Computed values

According to RPBE//rev-vdW-DF2, CH₃N(CH₃)CH₂CN(CH₃)CH₃* dissociation to CH₃N(CH₂)CH₂CN(CH₃)CH₃* + H* at the (0001) surface of cobalt has an activation barrier from the adsorbed reactant of 0.97 eV. At the RPA@PBEsol//r2SCAN+rVV10 level, HNMe2 adsorbed on bare Si(100), with buckled dimers (p(2×2)) (associative (non-dissociative) adsorption at 0.85 nm⁻²) (remark: the same calculation in CCSD(T)-corrected RPA+rSE missed its lab check) shows an adsorption energy (negative if bound) of -1.86 eV. According to RPBE//rev-vdW-DF2, the reaction Ru(dmpd)2* + H* → Ru(dmpd)* + Hdmpd* on Ru(0001) precovered with 5.0 H per nm² (1.59 nm² cell, Hdmpd: 2,4-dimethyl-1,3-pentadiene, dmpd: 2,4-dimethylpentadienyl) (remark: the search may have missed a lower arrangement of the layer; the barrier may be too low, as DFT didn't follow the whole path; DFT didn't follow the whole path) has an activation barrier from the separately adsorbed reactants of 1.54 eV. At the RPBE level, Cu substitutional for Si at the C11b WSi₂ (211) twin boundary (one solute per 0.85 nm² of boundary area) (remark: not checked against measurements) shows a segregation energy from a substitutional site in bulk WSi2 (negative if bound) (most stable site) of -0.60 eV. According to r2SCAN+rVV10, single Ir adatom on a free-standing h-BN monolayer containing a single N vacancy (at the transition state for crossing the sheet) has a height above the sheet's mid-plane of -0.23 Å, a Bader charge of Ir of -1.64 e, a Hirshfeld moment of Ir of 0.00 μB, a net spin moment of 0 μB, a shortest Ir-B distance of 1.83 Å and a deformation energy of the sheet of 4.23 eV. According to r2SCAN meta-GGA, an In atom (bonded to 4 O and 1 H; to 5 O without the defect; 2.13 Å from the defect) at an O vacancy holding two H (charge 0; as two H on metals; the missing O was bonded to 3 In and 1 Zn; nearest metals Zn at 1.9 Å, In at 2.2 Å, In at 2.2 Å, In at 2.3 Å and Ga at 3.1 Å) in amorphous InGaZnO4 (cooled at 3 K/ps) (remark: such values missed their lab check, which had only other elements; a learned potential made the glass) has a quadrupole coupling C_Q of ¹¹⁵In of 185 MHz and a field-gradient asymmetry η of 0.28. At the r2SCAN on r2SCAN+rVV10 geometries level, intact adsorbed TaCl5 on bare Mo(110) (coverage 0.89 per nm²) (remark: at best metastable, as a reacted form is lower) shows a work function with the adsorbate of 5.36 eV. According to r2SCAN+rVV10 on rescaled r2SCAN geometries, C bound to the Os vacancy in cubic OsAl (#221) (C neighbors: 2 Al + 3 Os, incl. vacancy formation energy, μ(C) = μ(diamond), μ(Os) = μ(elemental Os)) (remark: not checked against measurements) has a solution energy (without zero-point energy) of 2.96 eV.